Computed values

We ran DD-r2SCANH on SnInI₃ (space group #12) and found that its calculated band-gap energy is 2.4 eV.

We ran GAM on Ga₂Ru (space group #139) and found that its wavenumber of the lowest-lying optical phonon at the Brillouin zone centre (negative if imaginary) is 210.0 1/cm.

When HgMgS₂ (space group #115) (-3% uniaxial strain along [100], other dimensions held) is calculated with WC, the ΔE vs. the undeformed cell is 6.452 meV per atom and the uniaxial stress (tension positive) is -2.713 GPa.

When Al3P2As (space group I-4m2) (+1.5% biaxial strain in the (001) plane, other dimensions held) is calculated with GFN1-xTB (tight binding), the wavenumber of the lowest-lying optical phonon at the Brillouin zone centre (negative if imaginary) is 86.31 1/cm.